We ran DFT-HSE06 on a vacancy of Sn in rutile SnO2 (P42/mnm) (charge -1, spin 1/2, about C1 symmetry, nucleus: Sn with 6 O at 2.04 to 2.09 Å, 4.13 Å from the atom with the most spin) (remark: the state is in doubt; the isotropic part lacks core polarization) and found that its isotropic ¹¹⁹Sn hyperfine coupling a is 19.7 MHz and its axial ¹¹⁹Sn hyperfine coupling b (A∥ = a + 2b) is -1.61 MHz.